Computed values

* alpha-Al2O3 (R-3c), Ca on Al's site next to Ge on Al's site, charge +1, spin 1/2, about C1 symmetry, nucleus: Al with 6 O at 1.84 to 1.98 Å, 1.87 Å from the atom with the most spin: r2SCAN on HSE06 geometries ²⁷Al nuclear quadrupole coupling constant (NQCC) -1.17 MHz, local spin population from Voronoi analysis -0.004 electrons
* beta-N4Si3, Ge_Si–P_Si center, spin-polarized, total moment 0 μB at charge state -1 and 1 μB at charge state -2, not the lowest-energy structure but a metastable one at charge state -2: r2SCAN (remark: it has rearranged away from the named sites; one charge is never the lowest (negative U); from an extrapolated curve; such barriers missed their lab check, and real ones can be far lower) Marcus activation energy for electron capture by the defect in charge state -1 0.19 eV, Eb (Marcus), hole capture, q = -2 2.24 eV
* the gas-phase abstraction Rh(EtCp)(CO)2 + CH3 → Rh(cyclo[C(CHCH3)CHCHCHCH])(CO)2 + CH4: PW6B95-D3(BJ)//ωB97X-D3(BJ) (remark: the same calculation in ωB97M-V missed its lab check on transition metals' reaction enthalpies) enthalpy change from reactants to products at 298 K -82.5 kJ/mol
* Ge(100)-2×1 with the dangling bond of every dimer atom saturated by one I, etch step (*Ge)2(*GeI)GeI + HI(g) → (*Ge)2GeI2 + *GeHI (HI breaking the Ge-Ge dimer bond), 1.28 nm² surface cell: r2SCAN+rVV10 length of the newly formed Ge–I bond in the product 2.57 Å, length of the newly formed Ge–H bond in the product 1.54 Å
* solid C16H48SeSi8 (SMILES C[Si](C)(C)[Si]1([Si](C)(C)C)[Se][Si]([Si](C)(C)C)([Si](C)(C)C)[Si](C)(C)[Si]1(C)C), molecular crystal in the P2/c structure, primitive cell of 2 formula units: r2SCAN+rVV10//rev-vdW-DF2 (remark: the same calculation in rev-vdW-DF2 missed its lab check on differences between like compounds) E_sub (no ZPE or thermal corrections) 138.9 kJ/mol, sublimation enthalpy at 298 K from the static energy with a −2RT correction 134.0 kJ/mol
* the gas-phase oxidative addition Ir(EtCp) + SiHCl3 → IrH(SiCl3)(EtCp): ωB97X-D3(BJ) (remark: an atom bridges the metal and another atom in the product) ΔSr(T = 298 K, P = 1 bar) -201.5 J/(mol K), reaction zero-point energy change ΔE_ZPE 7.5 kJ/mol
* a-In-Zn-O (cation ratio In:Zn = 5:1), O atom (neighbours Zn at 2.09 Å (which has 4 O), In at 2.11 Å (5 O), In at 2.16 Å (5 O), In at 2.21 Å (6 O)), pristine, quenched model 6, 1 eV broadening, energies calibrated against the measured ZnO peak: LAK with a full core hole on r2SCAN geometries (remark: not checked against measurements; a learned potential made the glass) σ_peak (O K-edge absorption, 1st of 2 peaks) 0.92 Mb, σ_peak (O K-edge, 2nd of 2 peaks) 0.94 Mb
* AlHf (Cmcm, #63), N at a vacancy of Al near Al on Hf's site: RPBE + defect scattering theory (remark: not checked against measurements; another form has nearly the same energy) orientationally averaged specific residual resistivity (dilute limit) 56.6 μΩ cm per at.%
* ZrSiO4 (I41/amd), C on O's site: r2SCAN with HSE06 band edges (remark: an unsure finite-size correction; such peaks were too low in GaN) peak emission energy Eem for electron capture at charge +4 (if radiative) 2.10 eV
* an O vacancy near the interface of Al2SiO5 on GaN(0001), 3.0 Å into the amorphous Al2SiO5 from interface 1, the Ga face, (0001), of GaN against Al2SiO5, at a site bonded to 1 Al + 1 Si: HISS (remark: one site in one model; a metastable level in HSE06; includes a wider rearrangement of the stack; not converged with the cell's size; a lower structure may be missing; the same calculation in HSE06 missed its lab check) thermodynamic charge transition level ε(+2/+1) referenced to the GaN valence band maximum 3.40 eV
* rutile (O2Ti), Pt_Ti defect, spin state with total moment 2 μB for defect charge +2 and 1 μB for defect charge +1: DD-r2SCAN (remark: the spin is unsure; depends on the cell's size; from an extrapolated curve; such barriers missed their lab check, and real ones can be far lower) ΔEb for electron capture, q = +2 (classical, from potential energy curves along the configuration coordinate) 1.22 eV
* product complex for the gas-phase ligand-exchange reaction Pt(CH2CHCH2)2 + Si2H6 → PtH(CH2CHCH2) + CH2CHCH2SiH2SiH3, S = 0: PBE0-D3(BJ)//ωB97X-D3(BJ) (remark: not checked against measurements) enthalpy change from the free reactants at 298 K -96.5 kJ/mol
* free-standing (112) slab of tetragonal (P42/nmc) HfO2 with 8 cation layers, orientation given for a 3.6 × 3.6 × 5.2 Å bulk cell, each surface carrying 1 adsorbed H2O per 36 Å²: r2SCAN+rVV10 (remark: not checked against measurements; it may have no barrier to the lower form; only metastable) out-of-plane distance between metal-ion layers 1 and 2, numbered from each free surface and averaged over the two 1.660 Å, out-of-plane distance between metal-ion layers 2 and 3, numbered from each free surface and averaged over the two 1.892 Å, out-of-plane distance between metal-ion layers 3 and 4, numbered from each free surface and averaged over the two 1.801 Å, out-of-plane distance between metal-ion layers 4 and 5, numbered from each free surface and averaged over the two 1.800 Å
* ordered Hf0.5Zr0.5O2 (Pc, #7), C_O–Y_Zr center, polar orthorhombic phase, Hf and Zr in alternate (001) planes, charge +2, spin 1/2, on the O site with 2 Hf and 2 Zr at a mean 2.19 Å, about C1 symmetry, nucleus: C with 2 O at 1.38 to 1.39 Å, 1 Hf at 2.26 Å and 2 Zr at 2.34 to 2.75 Å, part of the defect and with the most spin: r2SCAN on HSE06 geometries (remark: in a test radical the isotropic part was over 25% off the all-electron value) isotropic ¹³C hyperfine coupling constant 126 MHz, axial component b of the carbon-13 hyperfine tensor (A∥ = a + 2b) 65.6 MHz
* reaction CN* → C* + N* on Ir(211) precovered with 3.7 CHC per nm², surface cell area 1.09 nm²: r2SCAN+rVV10//rev-vdW-DF2 (remark: not checked against measurements; the search may have missed a lower arrangement of the layer) ΔEr (each adsorbed species calculated separately) 0.58 eV
* α-cristobalite SiO2(101) with a single-silanol density of 4.9 nm⁻², band of the Si-O stretch of OH bonded to Hf and Si (one mode per cell) at the reacting site before the step O-HfCl3* + H2O → O-HfCl2(OH)* + HCl (earlier: HfCl4 binds at O-H and loses Cl as HCl), cell area 1.6 nm²: PBEsol mean bond length ⟨r⟩ of the stretching bonds 1.685 Å
* m-O2Zr, Al_Zr–H_i center, charge +1, spin 1/2, about C1 symmetry, nucleus: Zr with 7 O at 2.02 to 2.33 Å, 2.14 Å from the atom with the most spin: r2SCAN on HSE06 geometries (remark: a lower, rearranged state exists; the isotropic part lacks core polarization; in a test radical the isotropic part was over 25% off the all-electron value) b(⁹¹Zr) (axial hf coupling, A∥ = a + 2b) -0.32 MHz
* clean W(110) surface after addition of 4.7 O/nm², recoil ejection of W from the surface, one trajectory following a 12.58 eV push of W directly away from the surface along its normal, 10 W-W and 2 W-O bonds holding it, 1.15 Å beneath the uppermost atom, 0.85 nm² cell at 0 K: r2SCAN molecular dynamics normal component of the W kinetic energy after 15.43 fs 10.74 eV, normal component of the W kinetic energy after 32.27 fs 8.73 eV, normal component of the W kinetic energy after 47.24 fs 7.55 eV, normal component of the W kinetic energy after 68.24 fs 5.64 eV, normal component of the W kinetic energy after 89.24 fs 4.18 eV, normal component of the W kinetic energy after 116.24 fs 2.38 eV
* the reaction Rh(EtCp)(cod)* + O* → Rh(cyclo[CCH2CH2CHCHCH2CH2CH])(EtCp)* + OH* on Rh(100), cod: 1,5-cyclooctadiene: harmonic transition-state theory on optB88-vdW//rev-vdW-DF2 (remark: the same calculation in rev-vdW-DF2 missed its lab check on barriers; an adsorbate's ring lies on the surface, and has nearly left its metal) log10 of the reverse rate constant in s⁻¹ at 300 °C, per site at unit coverages -13.9
* amorphous In-Ga-Zn oxide (In:Ga:Zn = 2:3:1), O atom (bonded to 3 In and 1 Zn; 2.60 Å from the defect) at an O vacancy (charge +2; the missing O was bonded to 1 In, 2 Ga and 1 Zn; nearest metals In at 2.0 Å, Ga at 2.0 Å, Zn at 2.2 Å, Ga at 2.4 Å and Ga at 3.4 Å): r2SCAN (remark: not checked against measurements; a learned potential made the glass; includes a lasting rearrangement of the glass; without the cell's charged background, about 0.2 eV higher per unit of positive charge; with the core hole its sign may differ) O 1s XPS binding energy shift (initial-state approximation) referenced to the mean of all O sites in the defect-free film 0.25 eV, initial-state oxygen 1s core-electron binding energy minus that of the same atom without the defect -0.24 eV
* hydroxylated wurtzite ZnO(10-10) with 3.0 terminal OH, 3.0 bridging OH and 3.0 H2O per nm², reaction O-H* + Ta(NMe2)5 → O-Ta(NMe2)4* + HNMe2 (first ligand exchange), 1.34 nm² surface cell: RPBE//r2SCAN+rVV10 (remark: r2SCAN+rVV10 missed its lab check on barriers; a barrierless path may exist; the path ends above the lowest product, and the step's own rise may be far lower) overall energy barrier including desorption (largest rise from any state to a later one) 1.61 eV
* gaseous InCl2(NiPr2), name: dichloro(diisopropylamido)indium: ωB97M-V//ωB97X-D3(BJ) (remark: not checked against measurements; the ion is at best metastable) adiabatic ionization energy (AIE) 7.59 eV
* gas-phase ion-pair formation e⁻ + GaMe2(iPr-amd) → GaMe(iPr-amd)⁺ + CH3⁻ + e⁻, iPr-amd: N,N'-diisopropylacetamidinato: B2GP-PLYP-D3(BJ)//ωB97X-D3(BJ) (remark: not checked against measurements) thermochemical threshold at 0 K 8.29 eV
* OH(ads) on (CH3)3CN-precovered Mo(110) with a (CH3)3CN areal density of 2.9 × 10^14 cm⁻², surface cell area 1.75 nm²: optB88-vdW//rev-vdW-DF2 (remark: the same calculation in rev-vdW-DF2 missed its lab check on clean surfaces; the clean surface's cell may differ in width) ΔΔE_ads vs. clean surface (positive = weaker binding) 0.07 eV
* polar orthorhombic (Pca21) HfO2 with Y on 12.5% of the cation sites and compensating vacancies on 3.12% of the O sites, with the dopants filling adjacent cation planes in turn, normal to the polar phase's c axis, stress-free, Hf28Y4O62 cell, uniform polarization reversal with oxygen crossing the cation planes, through Pbcm: HSE06 on r2SCAN+rVV10 geometries (remark: a more distorted form of the stress-free polar phase is lower; includes an atom's hop to another site) calculated band gap (at the transition state) 5.0 eV
* InF3(01-12), top In atom (originally bonded to 6 F) carrying 2 acnac (the surface has 2 F fewer; acnac = 4-iminopent-2-en-2-olate), 1.17 nm² cell: r2SCAN+rVV10 (remark: a state may be metastable; crowded by its periodic images) Bader charge of the In atom 2.18 e, overall QTAIM (Bader) charge of the ligands -1.05 e, Δz(In), outward positive 0.13 Å, smallest bond length linking the indium atom to the surface 2.07 Å, number of bonds still linking the In atom to the surface 4
* AlN, S_N defect, spin state with total moment 0 μB for defect charge +1 and 1 μB for defect charge 0: HSE06 (0/+) defect level above the top of the valence band 5.29 eV, donor ionization energy (0/+) 0.30 eV
* SiH3Br* → SiH2Br* + H* on Si-terminated HfSi(210) (b < c < a): r2SCAN+rVV10//rev-vdW-DF2 (remark: not checked against measurements) ΔEr (each adsorbed species calculated separately) 0.09 eV
* amorphous InGaZnO4 with 6.9 OH/nm², band of the rock of SiH3 bonded to O (mixed with the skeletal bend at SiH3 bonded to O; 2 modes per cell) at the reacting site before the step O-SiH3* + H2O → O-SiH2(OH)* + H2 (earlier: SiH3(NiPr2) binds at O-H and loses NiPr2 as HNiPr2), cell area 1.2 nm²: rev-vdW-DF2 (remark: not checked against measurements; one small patch, and a learned potential made the glass) out-of-plane IR intensity per cell 27 km/mol
* amorphous In-Ga-Zn oxide (In:Ga:Zn = 2:1:3), O atom (neighbours Zn at 1.86 Å (which has 4 O), Ga at 2.01 Å (5 O), Zn at 2.02 Å (4 O), Zn at 2.36 Å (4 O); 2.51 Å from the defect) at interstitial H (charge -1; as H on metal; nearest metals Zn at 1.6 Å, Zn at 1.7 Å, Zn at 2.8 Å, Zn at 2.8 Å and Ga at 3.0 Å): r2SCAN ΔSCF (remark: not checked against measurements; a learned potential made the glass; usually not the lowest form at this charge; without the cell's charged background, about 0.2 eV higher per unit of positive charge) O 1s core-level shift (CLS) from the mean O binding energy in the pristine film -0.27 eV
* a-In-Zn-O (cation ratio In:Zn = 1:3), O atom (bonded to 4 Zn; 2.77 Å from the defect) at an O vacancy holding one H (charge -1; as H on metal; the missing O was bonded to 1 In and 3 Zn; nearest metals Zn at 1.3 Å, In at 2.0 Å, Zn at 2.1 Å, Zn at 2.3 Å and Zn at 3.1 Å): LAK on r2SCAN geometries (remark: such values missed their lab check; a learned potential made the glass; it may ionize in a larger cell; metals trap two of the electrons, and in HSE06 such forms are almost never as stable as charge +1) ¹⁷O quadrupole coupling constant (C_Q) -2.15 MHz
* 4H-CSi, Au_i defect, 4H polytype, charge 0, spin 1/2, about C1 symmetry, nucleus: Si with 2 C at 1.79 to 1.83 Å, 1 Au at 2.15 Å and 2 Si at 2.45 to 2.49 Å, with the most spin: HSE06 (remark: this charge is never the stable one; the isotropic part lacks core polarization) smallest-magnitude principal value of the ²⁹Si hyperfine tensor -375 MHz, median-magnitude eigenvalue of A(²⁹Si) -376 MHz, ²⁹Si HF tensor principal value Aii (largest in magnitude) -525 MHz